Computed values

When the etch step *In + *OH + HF(g) → *In-F + H2O(g) (HF turning OH into H2O, with its F going to In; once the site has reacted with 1 HF) on clean amorphous InGaZnO4 surface (1.16 nm^2 surface supercell) is calculated with r²SCAN+rVV10 (remark: one patch of a glass that a learned potential made), the In-F distance of the newly formed bond in the product is 2.14 Å.
When amorphous Ti42C17N41 with one added Rh atom (relaxation started from the biggest holes in the network, averaged over sites) is calculated with PBEsol on r²SCAN geometries (remark: the same calculation in r2SCAN missed its lab check; a learned potential made the glass; single hops understate the barrier to diffusion), the Em of the easiest single hop is 1.14 eV and the saddle-point energy of the lowest-barrier hop relative to bulk Rh is 1.14 eV.
We ran HSE06 (partly with r²SCAN force constants) + T-matrix and Boltzmann transport on Zr_{Mg} in MgO in Fm-3m, #225 (net charge +2 per defect, number density 1 x 10^20/cm^3, scattering by free charge carriers excluded) (remark: the same calculation in r2SCAN missed its lab check on dopants that give free carriers; the defect's scattering is probably a little low) and found that its κL (300 K, defect IFC perturbation only) is 46.3 W/m·K.
When a C atom (bonded to 3 H and C; the higher in binding energy of 2 such; one of 2 alike) of gaseous bis(1-dimethylamino-2-methyl-2-propoxo)germanium (Ge(dmamp)2) (isolated molecule) is calculated with r²SCAN+rVV10, the carbon–hydrogen bond length is 1.09 Å and the C-C bond distance is 1.53 Å.
We ran r²SCAN on HSE06 geometries on Y_{Si} in diamond cubic Si in Fd-3m, #227 (charge 0, spin 1/2, about C1 symmetry, nucleus: Y with 6 Si at 2.70 to 3.31 Å, part of the defect, 2.8 Å from the atom with the most spin) (remark: sensitive to the k-mesh; the isotropic part lacks core polarization) and found that its ⁸⁹Y isotropic hyperfine coupling constant is -6.27 MHz and its ⁸⁹Y dipolar hyperfine coupling constant T (A∥ = A_iso + 2T) is -5.86 MHz.
We ran transition-state theory on r²SCAN+rVV10 on the reaction O-H* + AlCl3 → O-AlCl2* + HCl (first ligand exchange) on non-crystalline SiO2 with 4.1 surface OH per nm² (periodic surface cell, 1.45 nm²) (remark: this method missed its lab check on barriers; a lower path may exist; one patch of a glass that a learned potential made; the products lie above the transition state) and found that its lg(k/s⁻¹), adsorbed state → TS, at 100 °C is 4.4, its lg(k/s⁻¹), adsorbed state → TS, at 200 °C is 6.0, its lg(k/s⁻¹), adsorbed state → TS, at 300 °C is 7.0 and its lg(k/s⁻¹), adsorbed state → TS, at 400 °C is 7.7.
When HCl adsorbed on Mo(110) precovered with 10.7 O per nm² (1.12 nm² cell) is calculated with optB88-vdW//rev-vdW-DF2 (remark: the same calculation in rev-vdW-DF2 missed its lab check on clean surfaces; an adsorbed state may be short-lived; the layer has a lower arrangement that the search missed), the E_ads (negative if bound) is -0.53 eV.
We ran HSE06 on r²SCAN+rVV10 geometries on wurtzite AlN with Sc on 41.7% of the cation sites ((0001) film at 0% biaxial strain, one quasi-random Al28Sc20N48 cell, lowest unconstrained path found for polarization reversal in 48 formula units) (remark: not checked against measurements) and found that its ferroelectric switching barrier is 53.3 meV per formula unit.